First-principles data

crystal; space group; case; functional; remark; result
InGaZnO₄; P2/m; Rh atom occupying a Ga lattice site, cation-ordered structure, total magnetic moment 1 μB for q = +1 and 2 μB for q = 0; r2SCAN; such barriers missed their lab check, and real ones can be far lower; "E_b,n (classical, CC diagram, q = +1 before capture) 0.00 eV; Marcus barrier height for electron trapping at the defect with charge +1 0.00 eV; ΔE_b for hole capture, q = 0 (classical, from potential energy curves along the configuration coordinate) 0.00 eV; non-radiative hole-capture barrier by Marcus theory, starting from charge state 0 0.01 eV"
pristine Cu₂O (111) facet; -; "surface Cu atom (bonded to O, and to Cl of the adsorbate; 0.6 Å below the adsorbate-free surface's top heavy atom) beside reacted HCl (split into Cl (on Cu) and H (on O)), adsorbate coverage of 0.81 per nm²"; HSE06 ΔSCF on r²SCAN+rVV10 geometries; "its lab check passed, but had no case like this; another termination may be more stable; the surface is metastable, as it has a lower form; includes a rearrangement of the slab; other products may be lower; less sure for a transition metal in a compound"; ΔE_B(Cu 2p3/2) relative to the substrate line 0.20 eV
the gas-phase dissociation GeCl3(NCO)⁺ → GeCl2(NCO)⁺ + Cl; -; -; ωB97M-V//ωB97X-D3(BJ); not checked against measurements; E_diss at 0 K 1.18 eV
gas-phase reaction SiMe3(StBu) → SiMe3(SH) + Me2C=CH2; -; -; PBE0-D3(BJ); not checked against measurements; "reaction enthalpy change, ΔH_rxn (298 K) 73.3 kJ mol⁻¹; reaction entropy at 298 K and 1 bar 189 J/(mol K)"
adlayer of Cp on Ni-terminated δ-Ni2Si(100) (axes b < a < c); -; supercell area of 1.57 nm²; rev-vdW-DF2; -; "work function for an areal density of 2.5 adsorbates per nm² 4.05 eV; adsorbate Bader charge, averaged over the adlayer, at 2.5 adsorbates/nm² -0.32 e; work function for an areal density of 3.2 adsorbates per nm² 4.08 eV; adsorbate Bader charge, averaged over the adlayer, at 3.2 adsorbates/nm² -0.38 e; work function for an areal density of 3.8 adsorbates per nm² 4.10 eV; adsorbate Bader charge, averaged over the adlayer, at 3.8 adsorbates/nm² -0.42 e"
fluorite-type PtAl2; Fm-3m; -; r²SCAN + spin-orbit coupling; not checked against measurements; "S_F, summed over both spins 35.7 Å⁻²; v_F (Fermi-surface average) 10.4 ×10⁵ m/s; DOS at E_F 0.380 states/(eV atom)"
dehydrated amorphous SiO₂ with strained, exposed Si sites and 1.4 free OH/nm²; -; "O atom (in C7H5CoO2; bonded to C) of reacted CoCp(CO)2 (inserted into a surface Si-O bond), adsorbate coverage of 0.69 per nm²"; PBEsol ΔSCF on r²SCAN+rVV10 geometries; "not checked against measurements; one small patch, and a learned potential made the glass; the surface is metastable, as it has a lower form; other products may be lower"; core-level O 1s binding-energy shift (relative to O bonded to C in gaseous CoCp(CO)2) -1.81 eV
rutile SnO₂; -; N atom occupying an O lattice site, charge state q = 0, spin S = 1/2, defect density 1×10²⁰ cm⁻³; r²SCAN + T-matrix and Boltzmann transport; "this method missed its lab check; leaves out scattering by the defect's spin or reorientation"; "mean inverse phonon lifetime at 1.5 THz from the defect mass difference alone 0.00020 ns⁻¹; mean inverse phonon lifetime at 2 THz from the defect mass difference alone 0.00059 ns⁻¹; mean inverse phonon lifetime at 3 THz from the defect mass difference alone 0.0026 ns⁻¹; mean inverse phonon lifetime at 4 THz from the defect mass difference alone 0.013 ns⁻¹; mean inverse phonon lifetime at 6 THz from the defect mass difference alone 0.20 ns⁻¹; mean inverse phonon lifetime at 8 THz from the defect mass difference alone 4.2 ns⁻¹"